Computed values

Calculations on an O atom (bonded to 3 Ga; 2.69 Å from the defect) at interstitial H (charge -1; as a hydroxyl; nearest metals Ga at 2.4 Å, Ga at 2.4 Å, Ga at 2.8 Å, Ga at 3.0 Å and Ga at 3.3 Å) in amorphous Ga2O3 with LAK on r²SCAN geometries (remark: such values missed their lab check; a learned potential made the glass; metals trap two of the electrons, and in HSE06 such forms are almost never as stable as charge +1; includes a lasting rearrangement of the glass) yield a nuclear quadrupole coupling constant C_Q of ¹⁷O of 5.43 MHz.